First-principles data

Q: What does PBE give for the (110) face of cubic Li2S (d_slab = 8.1 Å)?
A: The surface energy σ is 0.50 J/m^2.

Task: estimate the PBE result for NaLiNb2O6 (R3).
Answer: density 4.402 g/cm³, mean nearest-neighbor separation 1.960 angstrom, unit cell dimension a 5.394 angstrom, c-axis lattice parameter 14.00 angstrom, average bond length from Li to its 6 closest atoms 2.230 angstrom and average bond length from Na to its 6 closest atoms 2.424 angstrom